Calculated properties

With PBE0-D3(BJ)//ωB97X-D3(BJ), we obtain for the gas-phase dissociation CrO2(OH)(OiPr) → CrO(OH)(OiPr) + O (remark: not checked against measurements; the double hybrid and the other functionals disagree) a bond dissociation energy D_0 of 4.10 eV. With PBE0-D3(BJ)//ωB97X-D3(BJ), we obtain for the gas-phase dissociation TiH(iPr)3 → Ti(iPr)3 + H (remark: not checked against measurements) a bond dissociation energy D_0 of 2.72 eV. Calculations on the gas-phase dissociation Si(CH2SiMe3)Cl3 → Si(CH2SiMe3)Cl2 + Cl with CCSD(T)//ωB97X-D3(BJ) (remark: not checked against measurements) yield a bond dissociation energy D_0 of 4.78 eV. Calculations on the gas-phase dissociation MgCp(SiMe3) → Mg(SiMe3) + Cp with B2GP-PLYP-D3(BJ)//ωB97X-D3(BJ) (remark: not checked against measurements) yield a bond dissociation energy D_0 of 3.64 eV. With ωB97M-V//ωB97X-D3(BJ), we obtain for the gas-phase dissociation Pt(OH)(hfac) → Pt(hfac) + OH (hfac: hexafluoroacetylacetonato) (remark: not checked against measurements) a bond dissociation energy D_0 of 3.38 eV. Calculations on the gas-phase dissociation BMe2(acac) → BMe2 + acac (acac: acetylacetonato) with PBE0-D3(BJ)//ωB97X-D3(BJ) (remark: not checked against measurements) yield a bond dissociation energy D_0 of 5.49 eV. Calculations on the gas-phase dissociation MnCp(CO)(NH3) → Mn(CO)(NH3) + Cp with B2GP-PLYP-D3(BJ)//ωB97X-D3(BJ) (remark: not checked against measurements; a ground state's spin is unsure; spin-contaminated) yield a bond dissociation energy D_0 of 3.34 eV. Calculations on the vapor-phase elimination of atomic Cl from NbF2Cl3 to give NbF2Cl2 with CCSD(T)//ωB97X-D3(BJ) (remark: not checked against measurements; some of this molecule's thresholds have a large triples correction) yield a bond dissociation energy D_0 of 3.24 eV. Calculations on the gas-phase dissociation Sc(vinyl)3 → Sc(vinyl)2 + C2H3 with CCSD(T)//ωB97X-D3(BJ) (remark: not checked against measurements) yield a bond dissociation energy D_0 of 3.80 eV. Calculations on the gas-phase dissociation CrCp(OH) → CrCp + OH with CCSD(T)//ωB97X-D3(BJ) (remark: not checked against measurements) yield a bond dissociation energy D_0 of 4.70 eV. Calculations on loss of the Me-amd ligand from gas-phase Mg(OH)(Me-amd) to give Mg(OH) (Me-amd: N,N'-dimethylacetamidinato) with B2GP-PLYP-D3(BJ)//ωB97X-D3(BJ) (remark: not checked against measurements) yield a bond dissociation energy D_0 of 4.42 eV.